Calculated properties

Compound; Symmetry; System; Theory; Remark; Result; expt.
Al2ScSi2; P-3m1; Mn_Sc center, dopant: Mn, 16.7%; DFT-PBEsol; -; "spin polarisation near the Fermi level -5.43 %; net spin moment of the cell 4.075 μB; largest spin moment on one atom 3.777 μB"; -
Co2NiCu3; P3m1; (11-20) surface, 4.9 Å film; DFT-HSE06; doubtful; spin polarisation near the Fermi level 12.49 %; -
NiFeSr2O6; Fm-3m; -; r2SCAN+rVV10; doubtful; spin polarisation near the Fermi level -17.59 %; -
half-Heusler PdErSb; -; Ir_Pd center, 1 out of 8; DFT-HSE06; -; "spin polarisation near the Fermi level -7.99 %; net spin moment of the cell 24.07 μB; largest spin moment on one atom 3.019 μB"; -
ScV2AlO6; R3; Zn substituting for Al, 1 in 4; r2SCAN+rVV10; -; "spin polarisation near the Fermi level 100 %; net spin moment of the cell 15 μB"; -
Pt9NbSc2; P4/mmm; Er_Sc center, 1 out of 4; DFT-r2SCAN; -; "spin polarisation near the Fermi level -4.63 %; net spin moment of the cell 2.977 μB; largest spin moment on one atom 2.932 μB"; -
VSe5; -; Nb substituting for V in a sheet, 1 in 6; DFT-PBEsol; -; "spin polarisation near the Fermi level 31.18 %; net spin moment of the cell 4.234 μB; largest spin moment on one atom 0.970 μB"; -
Cu4AgNi; P-3m1; (10-10) surface plane, slab thickness = 6.7 Å; DFT-HSE06; -; "spin polarisation near the Fermi level -7.05 %; largest spin moment on one atom 0.900 μB"; -
MnCo2Ge; Fm-3m; Li substituting for Co, 1 in 16; DFT-r2SCAN; doubtful: the average over energy may be far from the value at the Fermi level itself, and can even change the other way; spin polarisation near the Fermi level 32.03 %; -
Rh2CuGe; Fm-3m; Fe substituting for Rh, 1 in 16; DFT-HSE06; -; "spin polarisation near the Fermi level -13.05 %; net spin moment of the cell 3.056 μB; largest spin moment on one atom 3.267 μB"; -
CeMg; Pm-3m; -; DFT-r2SCAN; doubtful; "spin polarisation near the Fermi level 69.39 %; largest spin moment on one atom 0.939 μB"; ordered moment 1.85 μB (CsCl type, for Ce, 4.2 K)
Fe5Co3; I4/mmm; (100) surface, 4.0 Å film; DFT-PBEsol; doubtful; spin polarisation near the Fermi level -60.97 %; -
VAl12; Im-3; (001) surface, 3.8 Å film; DFT-PBEsol; doubtful; spin polarisation near the Fermi level 4.19 %; -
Mn4CrW; F-43m; Cu_Cr center, 1 out of 4; HISS; -; "spin polarisation near the Fermi level 41.04 %; net spin moment of the cell 57 μB; largest spin moment on one atom 3.451 μB"; -
B2 RuV; -; Lu_V center, dopant: Lu, 25%; DFT-HSE06; doubtful; "spin polarisation near the Fermi level 65.09 %; net spin moment of the cell 2.615 μB; largest spin moment on one atom 1.617 μB"; -
Co3Cu4; R3m; (11-20) surface, 3.7 Å film; DFT-PBEsol; doubtful; spin polarisation near the Fermi level -58.56 %; -
half-Heusler NiYbSb; -; neutral Sb_Ni center, supercell of 24 atoms; DFT-PBEsol; -; "spin polarisation near the Fermi level -21.45 %; largest spin moment on one atom 0.258 μB"; -
Sc5MnCu4; P4/mmm; (110) surface, 6.7 Å film; DFT (LDA); doubtful; spin polarisation near the Fermi level -14.91 %; -
AlFe2Ti; P4/mmm; -; DFT-PBEsol; doubtful: the average over energy may be far from the value at the Fermi level itself, and can even change the other way; spin polarisation near the Fermi level -39.00 %; -
PdFeYSi2; I-4m2; (100) surface plane, slab thickness = 5.9 Å; DFT-r2SCAN; -; "spin polarisation near the Fermi level -8.80 %; largest spin moment on one atom 2.451 μB"; -
Cr8N; P42/mnm; neutral N vacancy, 36-atom cell; DFT-PBEsol; doubtful; "spin polarisation near the Fermi level -0.56 %; net spin moment of the cell 1.459 μB; largest spin moment on one atom 0.789 μB"; -
Al6Ni2Co3Rh; Fmmm; Pd_Ni center, 1 out of 4; DFT-HSE06; doubtful; "spin polarisation near the Fermi level 13.36 %; net spin moment of the cell 7.686 μB"; -
PdCr2V; Ama2; -; DFT-r2SCAN; doubtful; "spin polarisation near the Fermi level -4.84 %; largest spin moment on one atom 2.284 μB"; -
CrTi3Cu2S8; R-3m; -; SOGGA11; "not the ground state; doubtful"; spin polarisation near the Fermi level -5.00 %; -
GaZnMn2; Fm-3m; (110) surface plane, slab thickness = 8.3 Å; DFT-r2SCAN; doubtful; spin polarisation near the Fermi level -30.64 %; -
Y5Ge2O12; C2/m; Ti_Y center (site 2 of 3), 1 out of 10; DFT-r2SCAN; -; "spin polarisation near the Fermi level -19.69 %; largest spin moment on one atom 0.100 μB"; -
Au2EuGe2; I4/mmm; (100) surface plane, slab thickness = 4.4 Å; DFT-PBEsol; -; "spin polarisation near the Fermi level 51.11 %; largest spin moment on one atom 6.838 μB"; -
MnCsAs; P4/nmm; neutral Mn_As center, supercell of 24 atoms; DFT (LDA); -; "spin polarisation near the Fermi level 3.39 %; net spin moment of the cell 5.337 μB; largest spin moment on one atom 3.231 μB"; -
IrMnBaAs2; I-4m2; (100) surface plane, slab thickness = 3.9 Å; DFT-PBEsol; "not the ground state; doubtful"; spin polarisation near the Fermi level -34.76 %; -
NiCoCa4O6; C2/m; -; DFT-PBEsol; doubtful; spin polarisation near the Fermi level -64.55 %; -
Cr3Ca2O8; C2/m; neutral V_Ca center, supercell of 26 atoms; DFT-r2SCAN; -; "spin polarisation near the Fermi level 100 %; net spin moment of the cell 10 μB; largest spin moment on one atom 1.867 μB"; -
Co3TeO6; R3; Sr_Co center (site 3 of 3), 1 out of 12; DFT-PBEsol; "not the ground state; doubtful"; "spin polarisation near the Fermi level -76.72 %; net spin moment of the cell 33.03 μB; largest spin moment on one atom 2.559 μB"; -